At the r2SCAN+rVV10 level, a ferroelectric o-phase (Pca21) Hf0.5Zr0.5O2 (111) layer between two grounded Ru (0001) contacts (6 cation planes thick, ordered alloy, hcp Ru strained to fit the film, abrupt single-domain model, polarization counted from cubic fluorite, with Nb in place of all the outermost cations and 1/2 O added for each outermost cation at its top interface, polarized toward the top interface, at the interface that the polarization points away from) (remark: not checked against measurements; the film became distorted at an interface) shows an areal density of contacts from the film's O to the electrode's Ru of 11.0 per nm², a shortest length of contacts from the film's O to the electrode's Ru of 1.98 Å, a mean length of contacts from the film's O to the electrode's Ru of 2.17 Å, an areal density of contacts from the film's Zr to the electrode's Ru of 17.7 per nm², a shortest length of contacts from the film's Zr to the electrode's Ru of 2.95 Å and a mean length of contacts from the film's Zr to the electrode's Ru of 3.44 Å.